DFT results

PBEsol gives tetragonal BaCaZr<sub>2</sub>O<sub>6</sub> (space group I-42m) (cell parameters taken from SrCaZr<sub>2</sub>O<sub>6</sub>) a directional harmonic mean hole mass ⟨1/m<sub>h</sub>*⟩⁻¹ of 1.245 mₑ.